Calculated properties

According to hybrid DFT (HSE06), S on O's site in Bi2(SeO3)3 (P21/c) (site 4e at 0.06 0.05 0.43) has a (0/+4) thermodynamic transition level above the valence band edge of 1.55 eV and a (0/+4) thermodynamic transition level below the conduction band edge of 3.23 eV.
At the r2SCAN with HSE06 band edges level, a Ge interstitial in CdGeN2 (cadmium germanium nitride) (#122) (remark: further charges may be stable) shows a (0/+1) thermodynamic transition level above the valence band edge of 2.01 eV and a (0/+1) thermodynamic transition level below the conduction band edge of 0.02 eV.
At the hybrid DFT (HSE06) level, a C-for-O substitution in In8Ba8O19 (#8) (4b site (0.28, 0.39, 0.22)) shows a (0/+1) thermodynamic transition level above the valence band edge of 1.98 eV, a (0/+1) thermodynamic transition level below the conduction band edge of 0.53 eV, a (-2/0) thermodynamic transition level above the valence band edge of 2.11 eV and a (-2/0) thermodynamic transition level below the conduction band edge of 0.40 eV.
According to DD-RSH-CAM, a vacant O site in MgMoTeO6 (magnesium telluromolybdate) (#18) (on the 4c site with fractional coordinates (0.15, 0.28, 0.57)) has a (+1/+2) thermodynamic transition level above the valence band edge of 2.86 eV, a (+1/+2) thermodynamic transition level below the conduction band edge of 2.38 eV, a (-2/+1) thermodynamic transition level above the valence band edge of 4.26 eV and a (-2/+1) thermodynamic transition level below the conduction band edge of 0.99 eV.